Computed values

## tetragonal La2NdAg [I4/mmm]
DFT-PBEsol results
density of states within about 0.2 eV of the Fermi energy: 2.345 states/eV per atom
spin polarization near E_F: 40.10 %
maximum local spin moment: 3.420 Bohr magnetons

## orthorhombic ZrRh6Au2 [Immm]
DFT-PBEsol results
density of states within about 0.2 eV of the Fermi energy: 1.248 states/eV per atom

## cubic YNi2 [Fd-3m]
DFT (LDA) results
density of states within about 0.2 eV of the Fermi energy: 0.481 states/eV per atom

## hexagonal ScZrN [P-6m2]
DFT (r2SCAN) results
density of states within about 0.2 eV of the Fermi energy: 0.337 states/eV per atom

## Cs4Hg2AsSb [Amm2], on the lattice of Cs4Au2AsSb
TASK results
density of states within about 0.2 eV of the Fermi energy: 0.302 states/eV per atom

## SrCaAu2In2 [P-3m1]
hybrid DFT (HSE06) results
density of states within about 0.2 eV of the Fermi energy: 0.389 states/eV per atom

## RuPd3Ge2Si2 [P4mm]
DFT (r2SCAN) results
density of states within about 0.2 eV of the Fermi energy: 0.180 states/eV per atom
spin polarization near E_F: 18.57 %
maximum local spin moment: 0.587 Bohr magnetons

## tetragonal Al2Y3 [P4/mmm], at 6 GPa
DFT-PBEsol results
density of states within about 0.2 eV of the Fermi energy: 0.642 states/eV per atom

## tetragonal Ta2MoPt [P4/mmm]
rVV10 results
density of states within about 0.2 eV of the Fermi energy: 0.840 states/eV per atom
mean carrier speed at the Fermi energy: 4.094 10⁵ m/s

## monoclinic IrNiAg3Pt2 [Cm], on the lattice of IrNiCu2Ag3
DFT (r2SCAN) results
density of states within about 0.2 eV of the Fermi energy: 0.661 states/eV per atom
spin polarization near E_F: -31.18 %
maximum local spin moment: 0.900 Bohr magnetons

## UPd2Sn3 [P6/mmm]
LDA+SOC results
remark: not the ground state
density of states within about 0.2 eV of the Fermi energy: 1.453 states/eV per atom
maximum local spin moment: 2.084 Bohr magnetons
maximum magnitude of the site-projected orbital moment: 3.417 Bohr magnetons

## orthorhombic Pd4NiCuSn2 [Pmmm]
hybrid DFT (HSE06) results
density of states within about 0.2 eV of the Fermi energy: 0.299 states/eV per atom
isotropic shear modulus μ (Hill approximation): 53.23 GPa
Hill-averaged Young's modulus: 143.3 GPa
ν_H: 0.346
longitudinal acoustic velocity (polycrystalline average): 4.580 km s⁻¹
v_t (polycrystal): 2.223 km s⁻¹

## ZrTa2S2Se4 [P3m1]
r²SCAN+D3(BJ) results
density of states within about 0.2 eV of the Fermi energy: 0.606 states/eV per atom

## tetragonal Al8Sn [I4/mmm]
SCAN+rVV10 results
density of states within about 0.2 eV of the Fermi energy: 0.393 states/eV per atom

## tetragonal ZrFe2In [P4/mmm]
hybrid DFT (HSE06) results
density of states within about 0.2 eV of the Fermi energy: 0.397 states/eV per atom
spin polarization near E_F: 1.89 %
maximum local spin moment: 2.487 Bohr magnetons

## monoclinic Ba2CaTaO6 [C2/m]
OFR2 results
density of states within about 0.2 eV of the Fermi energy: 0.963 states/eV per atom

## TaV2 [Cmmm]
DFT-PBEsol results
density of states within about 0.2 eV of the Fermi energy: 1.588 states/eV per atom

## rhombohedral Sc2Ru3Co [R-3m], +2% uniaxial strain along [0001], other dimensions held
DFT (LDA) results
density of states within about 0.2 eV of the Fermi energy: 0.951 states/eV per atom
maximum local spin moment: 0.000 Bohr magnetons
elastic strain energy: 5.846 meV atom⁻¹
σ_uniaxial (tensile > 0): 6.143 GPa

## trigonal CuAuInSn2 [P3m1]
AM05 results
density of states within about 0.2 eV of the Fermi energy: 0.412 states/eV per atom

## Sc4Po3Te [Pm-3m]
DFT (r2SCAN) results
density of states within about 0.2 eV of the Fermi energy: 0.863 states/eV per atom
isotropic shear modulus μ (Hill approximation): 24.58 GPa
Hill-averaged Young's modulus: 64.88 GPa
elastic stiffness constant C11: 137.9 GPa
elastic stiffness constant C12: 21.04 GPa
elastic stiffness constant C44: 12.54 GPa

## Bi2Te3-type indium sesquitelluride
TASK results
density of states within about 0.2 eV of the Fermi energy: 0.169 states/eV per atom

## rhombohedral La2Pd [R-3m]
DFT (r2SCAN) results
remark: doubtful: it relaxed to a cell whose proportions differ from the given one's by over 8%
density of states within about 0.2 eV of the Fermi energy: 1.251 states/eV per atom
mean carrier speed at the Fermi energy: 3.494 10⁵ m/s

## tetragonal Lu3PtAu2 [P4/mmm]
OFR2 results
density of states within about 0.2 eV of the Fermi energy: 0.540 states/eV per atom

## rhombohedral BaPdAgGa [R3m]
r²SCAN+SOC results
density of states within about 0.2 eV of the Fermi energy: 0.557 states/eV per atom

## cubic CsZnH3 [Pm-3m]
LAK results
density of states within about 0.2 eV of the Fermi energy: 0.062 states/eV per atom

## tetragonal IrMn2Al3 [P4/mmm]
DFT (LDA) results
density of states within about 0.2 eV of the Fermi energy: 0.708 states/eV per atom
spin polarization near E_F: -76.50 %
maximum local spin moment: 1.648 Bohr magnetons

## orthorhombic V3PbC [Cmcm], at 16 GPa
DFT (r2SCAN) results
density of states within about 0.2 eV of the Fermi energy: 0.591 states/eV per atom

## Heusler MnCo2Si [Fm-3m]
DFT (r2SCAN) results
density of states within about 0.2 eV of the Fermi energy: 0.279 states/eV per atom
mean carrier speed at the Fermi energy: 5.684 10⁵ m/s
spin polarization near E_F: 98.98 %
maximum local spin moment: 3.153 Bohr magnetons
measured: ordered moment 3.57 μB (Heusler, for Mn)

## monoclinic PdCoNi2B4 [Pm]
DFT (LDA) results
density of states within about 0.2 eV of the Fermi energy: 0.521 states/eV per atom

## rhombohedral Co4Al3Si [R3], +5.4% shear strain between [1-100] and [0001]
r²SCAN+rVV10 results
density of states within about 0.2 eV of the Fermi energy: 0.739 states/eV per atom
elastic strain energy: 11.18 meV atom⁻¹
shear component of the stress tensor: 5.716 GPa

## monoclinic VFe2Pt2 [C2/m], +2% uniaxial strain along [010]
DFT-PBEsol results
remark: doubtful
density of states within about 0.2 eV of the Fermi energy: 1.032 states/eV per atom
spin polarization near E_F: -26.76 %
maximum local spin moment: 2.524 Bohr magnetons
elastic strain energy: 2.286 meV atom⁻¹
σ_uniaxial (tensile > 0): 2.695 GPa

## orthorhombic PtPd4Ag3Au [Imm2]
SOGGA11 results
density of states within about 0.2 eV of the Fermi energy: 0.568 states/eV per atom